Calculated properties

Task: estimate the HSE06 result for BaCoO7YZn3 in Cmc21.
Answer: theoretical direct band gap 2.88 eV

Task: estimate the r²SCAN result for Na2O2Ra2S4U in P-1.
Answer: V_zz at the Na nucleus -0.94 ×10²¹ V/m², EFG asymmetry parameter η at the Na site 0.98, magnitude of C_Q(Na) 2.36 MHz, highest-frequency Na NQR line 1.36 MHz, V_zz at the Ra nucleus 19.1 ×10²¹ V/m² and EFG asymmetry parameter η at the Ra site 0.62

Q: What does r2SCAN+rVV10 give for Sn5SbSe7 in Cmcm?
A: The number of electrons in occupied 5s states per Sn atom is 1.8, the tin 5s band centre (filled states only, Fermi level at zero) is -6.06 eV, the number of electrons in occupied 5p states per Sn atom is 1.8, the number of electrons in occupied 5s states per Sb atom is 1.9, the antimony 5s band centre (filled states only, Fermi level at zero) is -8.88 eV and the number of electrons in occupied 5p states per Sb atom is 2.5.

Q: What does r2SCAN+rVV10 shifted to the HSE06 gap give for C12H7BrN2O2S in P-1?
A: The static index of refraction (electronic only) is 1.86, the ion-clamped dielectric constant is 3.47, the index of refraction n for 589 nm light is 1.92, the long-wavelength birefringence is 0.275, the birefringence (λ = 589 nm) is 0.302 and the Abbe no. is 19.

Q: What does r²SCAN give for Tl2Cu2S3 in Pnma?
A: The electron effective mass m_e* along the b direction is 0.44 m_e, the electron effective mass along [100] is 0.64 m_e and the electron effective mass along the c axis is 0.68 m_e.

Q: What does r²SCAN give for Ba3Mg2Sn9 in Immm?
A: The number of electrons in occupied 5p states per Ba atom is 6.0, the barium 5p band centre (filled states only, Fermi level at zero) is -14.52 eV, the number of electrons in occupied 5s states per Sn atom is 1.6, the tin 5s band centre (filled states only, Fermi level at zero) is -7.31 eV, the number of electrons in occupied 5p states per Sn atom is 3.0 and the tin 5p band centre (filled states only, Fermi level at zero) is -2.79 eV.

Task: estimate the r2SCAN shifted to the HSE06 gap result for K2ZrV2O8 in P-3.
Answer: static index of refraction (electronic only) 1.81, ion-clamped dielectric constant 3.27, index of refraction n for 589 nm light 1.85, long-wavelength birefringence 0.030, birefringence (λ = 589 nm) 0.032 and Abbe no. 26

Task: estimate the r²SCAN result for MnNiZr in Amm2.
Answer: average atomic basin volume of zirconium from Bader analysis 15.2 Å³, average atomic basin volume of manganese from Bader analysis 14.9 Å³ and average atomic basin volume of nickel from Bader analysis 15.6 Å³

Q: What does r²SCAN give for CCo2Sc2Sn2 in C2/m?
A: The shear elastic modulus is 41.9 GPa, the Young's modulus E is 110 GPa, the Poisson's ratio ν is 0.31, the theoretical density is 6.51 g/cm3, the bulk modulus (K) is 97.9 GPa and the Ranganathan–Ostoja-Starzewski anisotropy index is 0.72.

Task: estimate the r²SCAN result for InMg5Sn6 in Immm.
Answer: average atomic basin volume of magnesium from Bader analysis 8.0 Å³, average atomic basin volume of indium from Bader analysis 27.3 Å³ and average atomic basin volume of tin from Bader analysis 36.8 Å³

Task: estimate the r2SCAN+rVV10 result for C15H9N3O2 in P-1.
Answer: number of electrons in occupied 2p states per N atom 3.4 and occupied N 2p band centre relative to the VBM -5.11 eV

Task: estimate the HSE06 result for C9H7BrCl3N3 in P21.
Answer: theoretical band-gap energy 3.09 eV

Q: What does r2SCAN+U give for Li3Ni4O8 in C2/m?
A: The effective hole mass along a direction 17° from the a axis is 0.83 m_e, the effective mass of holes in the b direction is 1.9 m_e and the effective mass of holes at 17° to the ab-plane normal is 2.9 m_e.

Task: estimate the r²SCAN result for NaO8Rb2 in C2/m.
Answer: average Bader charge of Rb 0.91 e, average Bader charge of Na 0.90 e and average Bader charge of O -0.34 e

Q: What does r2SCAN+U give for Co3O16P4V in Pm?
A: The effective valence band density of states (300 K) is 6.2e+20 per cm³, the spacing between the uppermost valence band and the next one of like spin is 0.10 eV and the energy distance to the opposite-spin VBM is 0.44 eV.

Q: What does r²SCAN give for MgPt4Sb3Sr2 in P-4m2?
A: The DOS(E_F) (with SOC) is 0.41 per eV per atom.

Q: What does r2SCAN+rVV10 give for RbCu2PuBr6 in R-3?
A: The ab-plane effective electron mass is 21 m_e.

Task: estimate the r2SCAN shifted to the HSE06 gap result for CaF6HgRb2 in Fm-3m.
Answer: optical absorption edge at 10 μm⁻¹ (direct transitions only) 7.14 eV, optical absorption coefficient for vertical transitions at a wavelength of 589 nm 0.00 per μm and η_max of an ideal 0.5 μm thick solar cell (direct transitions only) 0.0 %

Task: estimate the r2SCAN+rVV10 result for RbHgAuSe2 in P2/c.
Answer: CB effective mass m_e* at 20° from the a* direction 0.22 m_e, electron effective mass in a direction tilted 20 degrees from the c axis 0.41 m_e and electron effective mass m_e* along the b direction 1.0 m_e

Q: What does r2SCAN+rVV10 give for CdSn2S2Br2 in C2/m?
A: The electron band mass is 0.50 m_e.

Task: estimate the r²SCAN result for Mg2ZnGa in P4/mmm.
Answer: Re(ε) at 633 nm -19 and absorptive part ε_2 of the complex permittivity for 633 nm light 12

Task: estimate the r²SCAN result for AlGe6SiTi4 in I-4m2.
Answer: V_zz at the Al nucleus -0.95 ×10²¹ V/m², EFG asymmetry parameter η at the Al site 0.00, magnitude of C_Q(Al) 3.37 MHz, highest-frequency Al NQR line 1.01 MHz, V_zz at the Si nucleus -3.49 ×10²¹ V/m² and EFG asymmetry parameter η at the Si site 0.00

Task: estimate the r²SCAN result for Cu2TiGa in Fm-3m.
Answer: average Bader charge of Cu -0.61 e, average Bader charge of Ti 1.35 e and average Bader charge of Ga -0.13 e

Q: What does r²SCAN give for AuLa6Rh3 in P21/m?
A: The stiffness matrix element C44 is 11.6 GPa, the stiffness matrix element C55 is 12.3 GPa, the stiffness matrix element C66 is 18.8 GPa, the stiffness matrix element C15 is 1.2 GPa, the stiffness matrix element C25 is 3.7 GPa and the stiffness matrix element C35 is 11.9 GPa.